r2SCAN+rVV10 gives tetragonal thallium indium ditelluride (remark: without LO-TO splitting) a highest zone-center phonon of 189 cm-1. r2SCAN+U predicts that Cu$_{4}$KMgO$_{13}$V$_{3}$ (P2$_{1}$/m) (remark: without LO-TO splitting) has a highest zone-center phonon of 962 cm-1.